First-principles data

[DFT-r2SCAN] CdSiN2 (I-42d, No. 122), -2.4% biaxial strain in the (001) plane: lowest optical-branch frequency at the BZ center (negative for an imaginary mode) = 130.9 cm⁻¹, ε∞ (isotropic average) = 5.282, n∞ (orientational average) = 2.298, signed birefringence (nε − nω) = -0.060
[DFT-PBEsol] RbAcSe2 (P63/mmc, No. 194), on the lattice of RbAcTe2: lowest optical-branch frequency at the BZ center (negative for an imaginary mode) = 12.54 cm⁻¹, ε∞ (isotropic average) = 4.691, n∞ (orientational average) = 2.166, signed birefringence (nε − nω) = -0.285
[MACE-MPA-0 (machine-learned potential)] RbCsNa2SeS (Imm2, No. 44): lowest optical-branch frequency at the BZ center (negative for an imaginary mode) = 42.71 cm⁻¹
[PET-OMat-S (machine-learned potential)] Hf4Nb4InSn (Cmmm, No. 65): lowest optical-branch frequency at the BZ center (negative for an imaginary mode) = 63.32 cm⁻¹
[DFT (LDA)] Ti2HgCl4 (C2/m, No. 12): lowest optical-branch frequency at the BZ center (negative for an imaginary mode) = 16.96 cm⁻¹
[DFT-PBEsol] chalcopyrite zinc tin nitride (I-42d, No. 122), +0.5% biaxial strain in the (001) plane: lowest optical-branch frequency at the BZ center (negative for an imaginary mode) = 137.6 cm⁻¹
[HSE12] TiNbZn2 (P4/mmm, No. 123), -2% uniaxial strain along [100]: lowest optical-branch frequency at the BZ center (negative for an imaginary mode) = 167.5 cm⁻¹
[HISS] TiN (P-62m): lowest optical-branch frequency at the BZ center (negative for an imaginary mode) = 173.5 cm⁻¹
[DFT (LDA)] CoAg3C6P6 (P-31m, No. 162) (remark: doubtful: it relaxed to a cell whose proportions differ from the given one's by over 8%): lowest optical-branch frequency at the BZ center (negative for an imaginary mode) = -59.74 cm⁻¹, ε∞ (isotropic average) = 10.22, n∞ (orientational average) = 3.197
[PET-OMAD-S (machine-learned potential)] ScGaAlN3 (Imm2, No. 44): lowest optical-branch frequency at the BZ center (negative for an imaginary mode) = 154.9 cm⁻¹, lattice thermal conductivity at 300 K, averaged over x, y and z = 7.638 W/(m K), isotropic average of the lattice thermal conductivity tensor at 300 K in the absence of isotopic disorder = 7.654 W/(m K)
[DFT-PBEsol] InGa3Al4As8 (R3m, No. 160): lowest optical-branch frequency at the BZ center (negative for an imaginary mode) = 29.33 cm⁻¹, lattice thermal conductivity at 300 K, averaged over x, y and z = 18.30 W/(m K), phonon thermal conductivity perpendicular to the c-axis at 300 K = 21.93 W/(m K), isotropic average of the lattice thermal conductivity tensor at 300 K in the absence of isotopic disorder = 18.43 W/(m K)
[optB88-vdW] CaPdGa2Ge (I4mm, No. 107): lowest optical-branch frequency at the BZ center (negative for an imaginary mode) = 81.34 cm⁻¹
[HSE06+D3] tin(IV) hydride (SnH4) (C2/c, No. 15): lowest optical-branch frequency at the BZ center (negative for an imaginary mode) = 22.87 cm⁻¹
[PET-MAD-S 1.6 (machine-learned potential)] Hg4S3Se (P3m1): lowest optical-branch frequency at the BZ center (negative for an imaginary mode) = 18.24 cm⁻¹
[DFT (LDA)] Ba2HgGe (Fm-3m), on the lattice of Sr2HgGe: lowest optical-branch frequency at the BZ center (negative for an imaginary mode) = 74.70 cm⁻¹
[DFT-PBEsol] Rb2AgTlI4 (P2/m, No. 10): lowest optical-branch frequency at the BZ center (negative for an imaginary mode) = -37.60 cm⁻¹, ε∞ (isotropic average) = 4.274, n∞ (orientational average) = 2.067
[DFT-PBEsol] In5GaAs3Sb3 (P3m1): lowest optical-branch frequency at the BZ center (negative for an imaginary mode) = 23.53 cm⁻¹, lattice thermal conductivity at 300 K, averaged over x, y and z = 6.015 W/(m K), phonon thermal conductivity perpendicular to the c-axis at 300 K = 6.444 W/(m K), isotropic average of the lattice thermal conductivity tensor at 300 K in the absence of isotopic disorder = 6.032 W/(m K)
[DFT-HSE06] BaHOBr (P63mc, No. 186), on the lattice of SrHOBr: lowest optical-branch frequency at the BZ center (negative for an imaginary mode) = 33.09 cm⁻¹
[PET-OMAD-S (machine-learned potential)] LaCoBN (P4/nmm): lowest optical-branch frequency at the BZ center (negative for an imaginary mode) = -38.16 cm⁻¹
[DFT-HSE06] Sn2SiC (P3m1, No. 156), +2% uniaxial strain along [0001]: lowest optical-branch frequency at the BZ center (negative for an imaginary mode) = 65.24 cm⁻¹
[HSE06+D3(BJ)] ThSe2Cl2 (C2/m, No. 12), -3% biaxial strain in the (001) plane: lowest optical-branch frequency at the BZ center (negative for an imaginary mode) = 43.27 cm⁻¹
[HSE06+D3(BJ)] CdNSe3 (R-3): lowest optical-branch frequency at the BZ center (negative for an imaginary mode) = 53.51 cm⁻¹
[HISS] SrAlGa4 (P6/mmm, No. 191): lowest optical-branch frequency at the BZ center (negative for an imaginary mode) = 65.47 cm⁻¹
[SevenNet-l3i5 (machine-learned potential)] epsilon-Cu3Sn (Pmmn, No. 59): lowest optical-branch frequency at the BZ center (negative for an imaginary mode) = 77.19 cm⁻¹